Simulation summary

At the rigid-ion Morse (force field) level, GeO₄Ti in Cmmm, #65 (constrained to the GeSiO₄ lattice) shows a bulk modulus of 416 GPa.